DFT results

* B2 MgAu [Pm-3m], r2SCAN structure: r²SCAN + SOC ballistic conductance per area (across the (001) plane) 0.799 ×10¹⁵ S/m², ballistic conductance per area (across the (110) plane) 0.834 ×10¹⁵ S/m², ballistic conductance per area (across the (111) plane) 0.878 ×10¹⁵ S/m²